First-principles data

tetragonal BaMg2IrAl [P4/mmm]; r2SCAN; Pugh ratio (K/G) 1.87; longitudinal wave velocity 4.41 km s⁻¹; shear wave velocity 2.47 km s⁻¹; Debye-averaged speed of sound 2.75 km s⁻¹; Θ_D 279 K; minimum lattice thermal conductivity κ_min 0.60 W/(m·K)
Ti2NiAs2 [P63/mmc]; r2SCAN; R at λ = 450 nm 43 %; R at λ = 550 nm 52 %; R at λ = 633 nm 49 %; R at λ = 650 nm 49 %
tetragonal NaTbO2 [I41/amd]; r2SCAN shifted to the HSE06 gap; refractive index at 589 nm (E ⊥ c) 1.85; n_c(589 nm) 1.89
monoclinic C7H6ClN3 [P21/c]; r2SCAN with spin–orbit coupling; spin-splitting energy ΔE (VB) 0.00 meV; spin-splitting parameter α of the valence band 0.00 eV Å; energy separation of the spin-split conduction bands 0.00 meV; spin-splitting strength α in the conduction band 0.00 eV Å